Calculated properties

* monolayer WSi2N4 on Ti(11-20): r²SCAN+rVV10 with HSE06 band edges (remark: this method failed a lab check: a barrier's change between two contacts, against spectra) E$_{c}$ − E$_{F}$ at the interface 0.115 eV, E$_{F}$ − E$_{v}$ at the interface 2.58 eV